Crystal & Symmetry & Functional & Result \\
\hline
orthorhombic Co$_2$Y$_5$Sb & Fmmm, no. 69 & DFT (r2SCAN) & volume 24.8 Å³ per atom \\
cubic Al$_{16}$Os$_7$Hf$_6$ & Fm$\bar{3}$m, no. 225 & DFT (r2SCAN) & shear modulus 76.5 GPa; Young's modulus 200 GPa; Poisson ratio 0.31; density 10.2 g/cm³; hydrostatic bulk modulus 176 GPa; universal anisotropy index 1.4 \\
rhombohedral Co$_3$MgBiO$_8$ & R$\bar{3}$m, no. 166 & r²SCAN+U & bulk over shear modulus 1.48; longitudinal sound speed 6.36 km/s; transverse sound speed 3.79 km/s; mean sound speed 4.20 km/s; Debye temperature 558 K; minimum lattice thermal conductivity 1.5 W/(m K) \\
monoclinic VS$_4$Br & C2/c, no. 15 & hybrid DFT (HSE06) & theoretical band gap 0.50 eV \\
Ta4CS5 & C2/m & DFT (r2SCAN) & energy of formation -1.10 eV per atom \\
Nb14PtSn & Cmmm & DFT (r2SCAN) & resistivity times mean free path along worst axis 16.2 ×10⁻¹⁶ Ω m² \\
orthorhombic PbSbO$_2$At & Cmcm, no. 63 & r²SCAN with spin–orbit coupling & valence spin splitting 0.00 meV; valence spin splitting coefficient α 0.00 eV Å; conduction spin splitting 0.00 meV; conduction spin splitting coefficient α 0.00 eV Å \\
HfCoPdGa & F-43m & DFT (r2SCAN) & electrons per atom (filled shells, Hf 5d) 3.1; band centre from the Fermi level (filled shells, Hf 5d) -3.02 eV; electrons per atom (filled shells, Co 3d) 7.8; band centre from the Fermi level (filled shells, Co 3d) -2.53 eV; electrons per atom (filled shells, Pd 4d) 9.1; band centre from the Fermi level (filled shells, Pd 4d) -4.29 eV \\
K4PdAs2S8 & P-1 & r²SCAN+rVV10 shifted to the HSE06 gap & refractive index at long wavelengths 2.14; electronic permittivity 4.58; refractive index at 589 nm 2.25; birefringence at long wavelengths 0.210; birefringence at 589 nm 0.260; onset of direct absorption at 1 per μm 2.96 eV \\
monoclinic ThWO$_7$Te & P2$_1$/c, no. 14 & DFT (r2SCAN) & elastic constant (C44) 55.6 GPa; elastic constant (C55) 36.6 GPa; elastic constant (C66) 53.6 GPa; elastic constant (C15) 7.4 GPa; elastic constant (C25) -4.7 GPa; elastic constant (C35) -4.7 GPa \\
monoclinic Y$_3$PTe$_2$ & C2/m, no. 12 & r²SCAN+rVV10 & mean Bader basin volume (Y) 16.4 Å³; mean Bader basin volume (P) 32.2 Å³; mean Bader basin volume (Te) 39.7 Å³ \\
Na2PdO3 & C2/m & DFT (r2SCAN) & gap slope with pressure 22.4 meV/GPa; theoretical gap slope with log volume -2.36 eV; theoretical least direct gap slope with log volume -2.50 eV; hydrostatic bulk modulus 106 GPa \\
triclinic C$_7$H$_{15}$ClN$_2$O$_4$ & P1, no. 1 & r²SCAN+rVV10 & mean electron mass 0.79 electron masses \\
triclinic C$_{17}$H$_{12}$Cl$_2$N$_2$O$_2$S$_2$ & P$\bar{1}$, no. 2 & r²SCAN+rVV10 & electrons per atom (filled shells, N 2p) 3.3; band centre from the valence band top (filled shells, N 2p) -3.92 eV; electrons per atom (filled shells, S 3p) 3.9; band centre from the valence band top (filled shells, S 3p) -2.80 eV; electrons per atom (filled shells, Cl 3p) 5.1; band centre from the valence band top (filled shells, Cl 3p) -3.32 eV \\
cubic InLiRb$_2$Br$_6$ & Fm$\bar{3}$m, no. 225 & r²SCAN+rVV10 & theoretical least direct gap 2.24 eV \\
beta-BaV$_2$P$_4$O$_{14}$ & - & r²SCAN+U & site moments (V) 1.54 μB \\
hexagonal Mn$_3$NbB$_2$ & P6/mmm, no. 191 & DFT (r2SCAN) & interband ε2 (3 eV) 17; interband ε2 (5 eV) 12 \\
monoclinic AlZn$_2$Fe$_6$ & C2/m, no. 12 & DFT (r2SCAN) & states at the Fermi level 0.52 per eV per atom \\
triclinic LuNaP$_2$S$_6$ & P$\bar{1}$, no. 2 & r²SCAN shifted to the HSE06 gap & refractive index at 589 nm (at 47° from a) 2.29; refractive index at 589 nm (at 43° from a) 2.38; refractive index at 589 nm (at 37° from c) 2.52 \\
monoclinic Ba$_2$Te$_3$O$_{10}$ & C2/m, no. 12 & DFT (r2SCAN) & electrons per atom (filled shells, Ba 5p) 5.9; band centre from the valence band top (filled shells, Ba 5p) -11.71 eV; electrons per atom (filled shells, Te 5s) 1.0; band centre from the valence band top (filled shells, Te 5s) -10.21 eV; electrons per atom (filled shells, Te 5p) 1.4; band centre from the valence band top (filled shells, Te 5p) -6.45 eV \\
orthorhombic SnP$_4$O$_{12}$ & Pbcn, no. 60 & DFT (r2SCAN) & energy above hull 19 meV/atom; cohesive energy 5.16 eV/atom; density 3.02 g/cm³; formation energy with spin-orbit coupling -2.168 eV/atom \\
tetragonal Sn$_4$RhNi & P4/mmm, no. 123 & DFT (r2SCAN) & elastic constant (C11) 151 GPa; elastic constant (C12) 84.4 GPa; elastic constant (C13) 74.4 GPa; elastic constant (C33) 162 GPa; elastic constant (C44) 39.5 GPa; elastic constant (C66) 42.3 GPa \\
cubic ZrPuBa$_2$O$_6$ & Fm$\bar{3}$m, no. 225 & DFT (r2SCAN) & electron density of states mass 40 m_e; effective density of conduction states at 300 K 6.3e+21 per cm³; distance to the next conduction band of its spin 0.00 eV; hole density of states mass 37 m_e; effective density of valence states at 300 K 5.6e+21 per cm³; distance to the next valence band of its spin 0.24 eV \\
orthorhombic InY$_3$Ge$_2$ & Pnma, no. 62 & DFT (r2SCAN) & mean Bader basin volume (Y) 18.5 Å³; mean Bader basin volume (In) 28.4 Å³; mean Bader basin volume (Ge) 32.8 Å³ \\
tetragonal Al$_2$PdZr & P4/mmm, no. 123 & DFT (r2SCAN) & reflectance (450 nm) 46 %; reflectance (550 nm) 52 %; reflectance (633 nm) 52 %; reflectance (650 nm) 53 % \\
orthorhombic PdIrNb & Cmcm, no. 63 & DFT (r2SCAN) & theoretical band gap 0.00 eV \\
triclinic CoPO$_3$F·3H$_2$O & P$\bar{1}$, no. 2 & r²SCAN+U+rVV10 & hole mass (at 9° from [1−10]) 4.7 m_e; hole mass (at 19° from [110]) 7.0 m_e \\
orthorhombic AgNa$_4$F$_5$ & Immm, no. 71 & DFT (r2SCAN) & electron mass (along b) 0.59 m_e; electron mass (along a) 0.66 m_e; electron mass (along c) 1.1 m_e \\
tetragonal Pt$_2$ScLa$_2$ & P4/mbm, no. 127 & DFT (r2SCAN) & electrons per atom (filled shells, La 5d) 2.2; band centre from the Fermi level (filled shells, La 5d) -2.51 eV; electrons per atom (filled shells, La 4f) 0.2; band centre from the Fermi level (filled shells, La 4f) -2.30 eV; electrons per atom (filled shells, Sc 3d) 1.6; band centre from the Fermi level (filled shells, Sc 3d) -1.60 eV \\
hexagonal Pd$_2$AsTe & P$\bar{6}$m2, no. 187 & DFT (r2SCAN) & unscreened plasma energy of free electrons 5.82 eV; least unscreened plasma energy over polarisations 5.63 eV; lowest plasmon 17.79 eV; plasmonic quality −ε1/ε2 at 633 nm 0.96; sunlight absorbed by an opaque piece 27 %; daylight through a 10 nm film 29 % \\
tetragonal BaGe$_2$P$_2$ & P4$_2$mc, no. 105 & DFT (r2SCAN) & distance to the next valence band 0.51 eV \\
MnPd2Te2 & Ibam & DFT (r2SCAN) & resistivity times mean free path along worst axis 51.1 ×10⁻¹⁶ Ω m² \\